Computed values

Compound; Space group; Method; Remark; Mixing energy relative to RbCdF₃ and KCdF₃ in the Pm3̄m structure [meV per atom]
KRbCd2F6; Fm-3m; AM05; doubtful: the cell and its end members may not have kept one structure; 0.244